Computed values

| Formula | System | Theory | Bi–N_ring bond distance [Å] | Minimum Bi–OH bond distance [Å] | d_max(Bi–OH) [Å] | Shortest bismuth–water bond length [Å] | d_max(Bi–OH2) [Å] |
|---|---|---|---|---|---|---|---|
| [Bi(CH3N5)(OH)2(H2O)3]+ in water | distorted octahedral, singlet, ligand bound by 1 ring N, protonated at ring N; ligand, in any protonation state: 5-aminotetrazolate | B3LYP-D4/C-PCM with no outer waters | 2.463 | 2.151 | 2.177 | 2.607 | 2.814 |